| Compound | Case | Method | Remark | Zinc-fluorine distance in the transition-state geometry, for the bond that forms [Å] | O-H distance at the transition state (a bond that the reaction forms, shorter of two) [Å] | O-H distance at the transition state (a bond that the reaction forms, longer of two) [Å] | F-H separation at the saddle point (bond broken in the reaction) [Å] | O-H separation at the saddle point (bond broken in the reaction) [Å] | Lower bound on the barrier's imaginary frequency along the reaction coordinate at the transition state [cm⁻¹] |
|---|---|---|---|---|---|---|---|---|---|
| fluorinated wurtzite ZnO(0001), with 5.6 bridging F per nm² | etch step *ZnF2 + *O + HF(g) + H2O(g) → *ZnF2-F + *O-H + H2O(g) (HF splitting its H-F bond over ZnF2 and O, with H2O as the proton's relay), 1.08 nm² surface cell | r2SCAN+rVV10 | the polar slab has an unscreened field | 2.11 | 1.03 | 1.31 | 1.45 | 1.17 | 633 |